First-principles data

[r2SCAN with HSE06 band edges] tetragonal AgCu₂PS₄ (I4̄2m, No. 121), sulfur-site nitrogen (NS), under the most favorable growth conditions for the defect (remark: further charges may be stable): energy of defect formation with the Fermi level at the gap centre = 1.59 eV
[r2SCAN] trigonal MnFeGe (P3̄m1, No. 164), dilute germanium-site boron (BGe): dissolution enthalpy under solute-saturated conditions = 1.18 eV, solute relaxation volume = -10.4 Å³ per solute atom
[r2SCAN+rVV10 with HSE06 band edges] orthorhombic InSbS₃ (Pnma, No. 62), antimony-on-indium antisite defect (SbIn) (remark: further charges may be stable): ZPL position for electron capture by a center of charge +1 = 1.18 eV, lattice relaxation energy for electron capture by the +1 charge state = 0.38 eV, avg. phonon energy (e⁻ capture at q = +1) = 32 meV, lower limit of the Huang-Rhys parameter for electron capture at q = +1 = 12.1, classical activation energy for non-radiative electron capture by a centre of charge +1 = 0.41 eV, emission peak energy for radiative electron capture in charge state +1 = 0.80 eV
[r2SCAN with HSE06 band edges] ilmenite-type MgSnO3 (R-3), Sn vacancy: E(-3/-4) - E_VBM = 4.09 eV, E_CBM - E(-3/-4) = 0.43 eV
[HSE06] monoclinic hafnium dioxide (P2₁/c, No. 14), vacancy–calcium complex (VO–CaHf): E(0/-1) - E_VBM = 4.30 eV, E_CBM - E(0/-1) = 1.39 eV, E(-1/-2) - E_VBM = 4.93 eV, E_CBM - E(-1/-2) = 0.76 eV
[r2SCAN+rVV10 with HSE06 band edges] tetragonal Ba₄TiSb₄ (P4₂/nmc, No. 137), titanium-site niobium (NbTi): FWHM at 300 K of the luminescence from hole capture by a centre of charge 0 = 0.23 eV
[r2SCAN] monoclinic ordered Hf₀.₅Zr₀.₅O₂ (Pc, No. 7), yttrium–gallium complex (YZr–GaHf), ordered alloy: E(0/-2) - E_VBM = 0.53 eV
[r2SCAN+rVV10 with HSE06 band edges] orthorhombic ordered GeTe₀.₂₅Se₀.₇₅ (Pmn2₁, No. 31), selenium vacancy (VSe), 2a site at (0, 0.76, 0.03) (remark: further charges may be stable; By its imaginary polar vibration the perfect crystal would distort at 0 K, and these numbers are for the undistorted form): emission FWHM at 300 K for electron capture in charge state +2 = 0.23 eV
[r2SCAN] orthorhombic BaCu(PO₄)F (P2₁2₁2₁, No. 19): hull distance = 0.0 meV per atom, crystal binding energy relative to isolated atoms = 5.27 eV/atom, calculated density = 5.02 g/cm³
[r2SCAN with HSE06 band edges] triclinic Cu₂ZnSnSeS₃ (P1, No. 1), tin-site manganese (MnSn) (remark: further charges may be stable): zero-phonon line for hole capture in charge state -1 = 0.70 eV, Franck-Condon shift d_FC for capture of a hole by a center of charge -1 = 0.08 eV, luminescence band maximum for radiative capture of a hole by the defect with charge -1 = 0.62 eV, FWHM at 300 K of the luminescence from hole capture by a centre of charge -1 = 0.15 eV
[r2SCAN] hexagonal SrZn₅(0001) surface (P6/mmm, No. 191), terminated by SrZn₂ over 3 Zn: WF = 3.35 eV
[r2SCAN] Zr4N3 (C2/m), (100) surface, ending in N over 2 Zr: WF = 4.81 eV
[r2SCAN with HSE06 band edges] hexagonal Al₄SiC₄, carbon self-interstitial (Cᵢ), under the most favorable growth conditions for the defect (remark: further charges may be stable): defect formation energy at the valence band maximum (q = -2) = 6.27 eV
[r2SCAN with HSE06 band edges] Mg3HgS4 (P-43m), Mg vacancy, in the growth that favours it most (remark: further charges may be stable): energy of defect formation with the Fermi level at the gap centre = 2.24 eV
[r2SCAN+rVV10 with HSE06 band edges] monoclinic PtP₂S₆ (C2, No. 5), sulfur-site bromine (BrS), 4c lattice site at (0.24, -0.0, 0.76) in reduced coordinates: E(+1/0) - E_VBM = 0.96 eV, E_CBM - E(+1/0) = 0.96 eV, E(0/-1) - E_VBM = 1.77 eV, E_CBM - E(0/-1) = 0.14 eV
[HSE06] alpha-quartz silicon(IV) oxide, vacancy–zirconium complex (VSi–ZrSi) (remark: Zr_Si–v_Si(-4) can rearrange into a lower defect; Zr_Si–v_Si(-4) has rearranged away from the named sites; Zr_Si–v_Si(-4) may not be converged; Zr_Si–v_Si can rearrange into a lower defect): net magnetic moment of the defect with charge -4 = 0 μ_B